Calculated properties

orthorhombic Nb4VRu3 in Cmmm by MS-PBEl (remark: doubtful: it includes the strain energy of another functional's geometry) -> energy of mixing from V5Ru3 and Nb5Ru3 in the Cmmm structure 8.140 meV/atom